Relaxed structures from a DFT study of a neutral Sb atom on Si's site in clean Si(001)-2×1, calculated in a cell of four dimers

They can include metastable forms and reference structures, such as a clean host or a free molecule. Learned potentials proposed many of the starting structures, and made any amorphous part.

A slab (H16SbSi111), relaxed in r2SCAN+rVV10 with the first 32 atoms held:
128
Lattice="10.8716 0 0 0 10.8716 0 0 0 32.5" pbc="T T F"
H 3.276 0.558 6
H 8.711 0.558 6
H 4.878 2.16 6
H 10.314 2.16 6
H 0.558 3.276 6
H 5.994 3.276 6
H 2.16 4.878 6
H 7.596 4.878 6
H 3.276 5.994 6
H 8.711 5.994 6
H 4.878 7.596 6
H 10.314 7.596 6
H 0.558 8.711 6
H 5.994 8.711 6
H 2.16 10.314 6
H 7.596 10.314 6
Si 4.077 1.359 6.968
Si 9.513 1.359 6.968
Si 1.359 4.077 6.968
Si 6.795 4.077 6.968
Si 4.077 6.795 6.968
Si 9.513 6.795 6.968
Si 1.359 9.513 6.968
Si 6.795 9.513 6.968
Si 0 0 8.327
Si 5.436 0 8.327
Si 2.718 2.718 8.327
Si 8.154 2.718 8.327
Si 0 5.436 8.327
Si 5.436 5.436 8.327
Si 2.718 8.154 8.327
Si 8.154 8.154 8.327
Si 1.359 1.359 9.68
Si 6.795 1.359 9.687
Si 4.077 4.077 9.687
Si 9.513 4.077 9.68
Si 1.359 6.795 9.687
Si 6.795 6.795 9.681
Si 4.077 9.512 9.68
Si 9.513 9.513 9.687
Si 2.718 0 11.035
Si 8.154 0 11.048
Si 0 2.718 11.036
Si 5.435 2.717 11.047
Si 2.718 5.436 11.048
Si 8.154 5.436 11.035
Si 0 8.154 11.047
Si 5.436 8.154 11.036
Si 4.071 1.353 12.399
Si 9.518 1.365 12.4
Si 1.354 4.072 12.4
Si 6.8 4.081 12.397
Si 4.082 6.8 12.4
Si 9.508 6.79 12.4
Si 1.364 9.518 12.399
Si 6.79 9.508 12.401
Si 0.006 0.006 13.758
Si 2.708 2.707 13.758
Si 8.162 2.728 13.757
Si 5.443 5.44 13.756
Si 10.867 5.431 13.759
Si 8.145 8.145 13.759
Si 2.727 8.164 13.758
Si 5.429 10.866 13.759
Si 1.356 1.356 15.141
Si 6.797 1.361 15.094
Si 4.076 4.073 15.091
Si 9.513 4.08 15.138
Si 1.361 6.8 15.095
Si 6.794 6.791 15.138
Si 4.078 9.515 15.141
Si 9.512 9.511 15.094
Si 8.153 -0.001 16.443
Si 5.436 2.718 16.443
Si 2.72 5.436 16.437
Si 0.001 8.157 16.447
Si 2.717 0 16.511
Si 10.866 2.716 16.505
Si 8.158 5.44 16.51
Si 5.435 8.149 16.505
Si 9.486 1.333 17.836
Si 4.102 1.384 17.835
Si 1.38 4.103 17.82
Si 6.774 4.054 17.831
Si 4.051 6.769 17.833
Si 9.538 6.825 17.841
Si 1.335 9.49 17.842
Si 6.821 9.527 17.829
Si 5.458 0.009 19.181
Si 8.109 2.678 19.193
Si 2.749 2.763 19.18
Si 5.42 5.414 19.188
Si 0.036 5.465 19.187
Si 2.673 8.103 19.196
Si 8.201 8.205 19.206
Si 10.843 10.85 19.198
Si 9.522 4.06 20.44
Si 4.061 9.496 20.45
Si 1.365 1.377 20.451
Si 6.795 6.818 20.46
Si 6.792 1.318 20.634
Si 4.071 4.108 20.625
Si 1.345 6.781 20.662
Si 9.529 9.535 20.67
Si 8.231 5.492 21.733
Si 0.014 2.736 21.79
Si 5.441 8.172 21.797
Si 2.692 10.852 21.763
Si 5.313 2.604 21.956
Si 8.164 0.018 22.074
Si 2.729 5.441 22.057
Si 0.003 8.155 22.063
Si 3.884 1.312 23.306
Si 9.556 1.506 23.314
Si 1.398 3.932 23.308
Si 9.396 6.786 23.325
Si 4.026 6.995 23.313
Si 6.8 9.395 23.321
Si 1.496 9.512 23.308
Sb 6.899 4.049 23.423
Si 0.73 0.7 23.992
Si 10.248 4.746 24.028
Si 4.727 10.154 24.008
Si 6.093 6.371 24.071
Si 2.278 2.268 24.775
Si 7.778 7.788 24.792
Si 3.135 8.626 24.784
Si 8.826 3.099 24.955

A slab (H16SbSi111, net moment 1 μB), relaxed in r2SCAN+rVV10 with the first 32 atoms held:
128
Lattice="10.8716 0 0 0 10.8716 0 0 0 32.5" pbc="T T F"
H 3.276 0.558 6
H 8.711 0.558 6
H 4.878 2.16 6
H 10.314 2.16 6
H 0.558 3.276 6
H 5.994 3.276 6
H 2.16 4.878 6
H 7.596 4.878 6
H 3.276 5.994 6
H 8.711 5.994 6
H 4.878 7.596 6
H 10.314 7.596 6
H 0.558 8.711 6
H 5.994 8.711 6
H 2.16 10.314 6
H 7.596 10.314 6
Si 4.077 1.359 6.968
Si 9.513 1.359 6.968
Si 1.359 4.077 6.968
Si 6.795 4.077 6.968
Si 4.077 6.795 6.968
Si 9.513 6.795 6.968
Si 1.359 9.513 6.968
Si 6.795 9.513 6.968
Si 0 0 8.327
Si 5.436 0 8.327
Si 2.718 2.718 8.327
Si 8.154 2.718 8.327
Si 0 5.436 8.327
Si 5.436 5.436 8.327
Si 2.718 8.154 8.327
Si 8.154 8.154 8.327
Si 1.359 1.359 9.68
Si 6.795 1.359 9.687
Si 4.077 4.077 9.687
Si 9.513 4.077 9.68
Si 1.359 6.795 9.687
Si 6.795 6.795 9.68
Si 4.077 9.512 9.68
Si 9.513 9.513 9.688
Si 2.718 0 11.034
Si 8.154 0 11.049
Si 0 2.718 11.035
Si 5.435 2.717 11.047
Si 2.718 5.436 11.049
Si 8.154 5.436 11.035
Si 0 8.154 11.048
Si 5.436 8.154 11.035
Si 4.071 1.352 12.399
Si 9.518 1.365 12.4
Si 1.353 4.072 12.4
Si 6.8 4.082 12.397
Si 4.083 6.801 12.401
Si 9.507 6.789 12.4
Si 1.365 9.518 12.399
Si 6.789 9.508 12.4
Si 0.007 0.007 13.758
Si 2.707 2.706 13.757
Si 8.163 2.729 13.757
Si 5.445 5.441 13.757
Si 10.865 5.43 13.759
Si 8.144 8.144 13.758
Si 2.728 8.165 13.759
Si 5.428 10.865 13.759
Si 1.357 1.357 15.143
Si 6.797 1.361 15.091
Si 4.075 4.073 15.088
Si 9.512 4.08 15.141
Si 1.361 6.798 15.093
Si 6.795 6.791 15.141
Si 4.078 9.515 15.144
Si 9.512 9.51 15.092
Si 8.154 0 16.439
Si 5.436 2.719 16.439
Si 2.72 5.434 16.435
Si 0 8.155 16.443
Si 2.716 0 16.514
Si 10.867 2.718 16.508
Si 8.159 5.442 16.514
Si 5.435 8.149 16.508
Si 9.486 1.33 17.836
Si 4.103 1.389 17.834
Si 1.38 4.107 17.824
Si 6.769 4.056 17.831
Si 4.048 6.766 17.832
Si 9.544 6.825 17.845
Si 1.331 9.486 17.838
Si 6.827 9.529 17.828
Si 5.461 0.011 19.177
Si 8.107 2.68 19.188
Si 2.749 2.767 19.182
Si 5.412 5.413 19.192
Si 0.042 5.469 19.198
Si 2.663 8.094 19.191
Si 8.207 8.207 19.207
Si 10.842 10.842 19.199
Si 1.362 1.376 20.444
Si 9.519 4.057 20.437
Si 4.061 9.488 20.426
Si 6.805 6.812 20.454
Si 6.794 1.326 20.632
Si 4.056 4.118 20.638
Si 1.351 6.786 20.684
Si 9.537 9.526 20.681
Si 8.265 5.523 21.737
Si 2.7 10.846 21.749
Si 0.048 2.765 21.784
Si 5.44 8.171 21.782
Si 5.307 2.606 21.95
Si 8.16 0.018 22.069
Si 2.714 5.431 22.098
Si 10.866 8.145 22.098
Si 3.876 1.32 23.303
Si 9.61 1.467 23.292
Si 1.276 4.009 23.34
Si 4.033 7.005 23.323
Si 6.8 9.395 23.316
Si 1.518 9.507 23.312
Sb 6.881 4.087 23.409
Si 9.468 6.695 23.361
Si 0.787 0.708 24.034
Si 6.116 6.417 24.128
Si 4.728 10.163 24.052
Si 9.072 3.359 24.595
Si 2.282 2.331 24.727
Si 10.608 5.136 24.747
Si 7.838 7.804 24.739
Si 3.138 8.622 24.798

A slab (H16SbSi111, net moment 1 μB), relaxed in r2SCAN+rVV10 with the first 32 atoms held:
128
Lattice="10.8716 0 0 0 10.8716 0 0 0 32.5" pbc="T T F"
H 3.276 0.558 6
H 8.711 0.558 6
H 4.878 2.16 6
H 10.314 2.16 6
H 0.558 3.276 6
H 5.994 3.276 6
H 2.16 4.878 6
H 7.596 4.878 6
H 3.276 5.994 6
H 8.711 5.994 6
H 4.878 7.596 6
H 10.314 7.596 6
H 0.558 8.711 6
H 5.994 8.711 6
H 2.16 10.314 6
H 7.596 10.314 6
Si 4.077 1.359 6.968
Si 9.513 1.359 6.968
Si 1.359 4.077 6.968
Si 6.795 4.077 6.968
Si 4.077 6.795 6.968
Si 9.513 6.795 6.968
Si 1.359 9.513 6.968
Si 6.795 9.513 6.968
Si 0 0 8.327
Si 5.436 0 8.327
Si 2.718 2.718 8.327
Si 8.154 2.718 8.327
Si 0 5.436 8.327
Si 5.436 5.436 8.327
Si 2.718 8.154 8.327
Si 8.154 8.154 8.327
Si 1.359 1.359 9.68
Si 6.795 1.359 9.687
Si 4.077 4.077 9.687
Si 9.513 4.077 9.68
Si 1.359 6.794 9.688
Si 6.795 6.795 9.68
Si 4.077 9.512 9.68
Si 9.513 9.513 9.687
Si 2.718 0 11.034
Si 8.154 0 11.048
Si 0 2.718 11.035
Si 5.435 2.717 11.048
Si 2.718 5.436 11.049
Si 8.154 5.436 11.035
Si 0 8.154 11.048
Si 5.436 8.154 11.035
Si 4.07 1.353 12.4
Si 9.519 1.365 12.4
Si 1.354 4.072 12.401
Si 6.8 4.082 12.397
Si 4.083 6.8 12.4
Si 9.508 6.789 12.4
Si 1.364 9.519 12.398
Si 6.789 9.507 12.4
Si 0.007 0.006 13.758
Si 2.707 2.706 13.759
Si 8.163 2.73 13.756
Si 5.444 5.441 13.757
Si 10.866 5.43 13.76
Si 8.144 8.144 13.758
Si 2.728 8.165 13.757
Si 5.428 10.864 13.759
Si 1.356 1.355 15.144
Si 6.796 1.363 15.089
Si 4.075 4.074 15.09
Si 9.513 4.08 15.141
Si 1.363 6.8 15.092
Si 6.794 6.791 15.141
Si 4.078 9.514 15.144
Si 9.511 9.51 15.092
Si 8.151 0 16.435
Si 5.437 2.719 16.439
Si 2.721 5.437 16.437
Si 0.003 8.156 16.442
Si 10.866 2.717 16.509
Si 8.158 5.439 16.514
Si 5.434 8.147 16.509
Si 2.718 10.87 16.515
Si 9.48 1.331 17.833
Si 4.105 1.387 17.834
Si 1.381 4.106 17.824
Si 6.768 4.055 17.832
Si 4.052 6.763 17.839
Si 9.546 6.824 17.84
Si 1.335 9.484 17.842
Si 6.82 9.535 17.825
Si 5.456 0.012 19.186
Si 8.1 2.674 19.191
Si 2.761 2.774 19.179
Si 5.417 5.407 19.2
Si 0.041 5.466 19.197
Si 2.671 8.096 19.2
Si 8.206 8.211 19.189
Si 10.84 10.847 19.193
Si 1.366 1.384 20.427
Si 9.507 4.062 20.434
Si 6.803 6.833 20.441
Si 4.069 9.484 20.447
Si 6.784 1.325 20.643
Si 4.067 4.103 20.654
Si 1.362 6.769 20.681
Si 9.526 9.53 20.666
Si 8.193 5.478 21.73
Si 2.691 10.855 21.747
Si 0.011 2.733 21.775
Si 5.412 8.133 21.799
Si 5.335 2.618 21.998
Si 8.164 0.018 22.066
Si 2.756 5.46 22.108
Si 0.004 8.154 22.059
Si 3.873 1.309 23.307
Si 9.54 1.513 23.31
Si 1.396 3.922 23.312
Si 9.424 6.747 23.314
Si 6.76 9.424 23.297
Si 1.505 9.504 23.303
Si 4.199 6.889 23.362
Sb 6.824 4.165 23.453
Si 0.714 0.69 24.032
Si 10.219 4.693 24.069
Si 4.687 10.136 24.054
Si 7.499 7.52 24.432
Si 3.147 8.549 24.711
Si 2.271 2.262 24.774
Si 8.725 3.088 24.911
Si 5.733 5.99 24.972
